Computed values

1. Sr2Au3Al6 (P-62m, hexagonal), (10-10) slab, thickness t = 13.7 Å: r2SCAN+SOC (remark: doubtful: it includes the strain energy of another functional's geometry) surface energy per unit area 1.03 J m-2